Simulation summary

Compound, System, Theory, Remark, Nearest nonbonded approach of adsorbate Zn to surface F [Å], Largest change in d(Zn–C) from the free to the adsorbed molecule [Å]
"ZnMe2 adsorbed on fluorinated monoclinic HfO2(-111), with 18.3 F per nm²", "coverage 0.76 per nm², intact", r²SCAN+rVV10, "the surface is metastable, as it has a lower form", 2.89, 0.011